Calculated properties

Formula; Case; Method; Remark; C 1s binding energy (referenced to the vacuum level of the adsorbate-free surface, calibrated to one measured line) [eV]
OH-terminated α-cristobalite SiO2(101) bearing 4.9 single Si–OH groups per square nanometer; "C atom (in C4H12NO3Si; bonded to 3 H and N; one of 2 alike) of the adsorbed product of the step O-SiMe2(NMe2)* + O3 → O-SiMe(NMe2)(OOOMe)* (earlier: SiMe2(NMe2)2 binds at O-H and loses NMe2 as HNMe2), surface concentration Γ = 0.61 nm⁻²"; PBEsol ΔSCF on r2SCAN+rVV10 geometries; "its lab check passed, but had no case like this; the product may have lower forms"; 291.02